{"compound": "low-density amorphous structure of InGaZnO4 at 5.53 grams per cubic centimetre", "system": "Zn atom (with a share of the trapped electrons; neighbours O at 1.88 Å; H at 1.64 Å; nearest metal In at 2.58 Å; 1.64 Å from the defect) at an O vacancy holding one H (charge -1; as H on metal; the missing O was bonded to 1 Ga and 2 Zn; nearest metals Zn at 1.8 Å, Zn at 2.5 Å, Ga at 2.7 Å, Zn at 3.4 Å and Ga at 3.8 Å)", "method": "r²SCAN", "remark": "such values missed their lab check; a learned potential made the glass; metals trap two of the electrons, and in HSE06 such forms are almost never as stable as charge +1", "zinc-67 quadrupolar coupling C_Q [MHz]": 50.0, "η_Q": 0.13}